{"compound": "trisilicon tetranitride", "space_group": "P6₃/m, hexagonal", "system": "β-Si₃N₄ prototype, compression ∥ [0001], all other σij = 0", "method": "HSE06 on r2SCAN geometries", "remark": "not checked against measurements; in r2SCAN an instability sets in before the peak", "ideal compressive strength (estimated at the r2SCAN peak strain) [GPa]": 267.9}
{"compound": "ruthenium metal", "space_group": "P6₃/mmc, hexagonal", "system": "[101̄0] compression with full transverse and shear relaxation", "method": "GGA-PBEsol", "remark": "not checked against measurements; in r2SCAN an instability sets in before the peak", "ideal compressive strength (first maximum of the true stress) [GPa]": 69.2, "engineering compressive strain at the ideal compressive strength [%]": 12}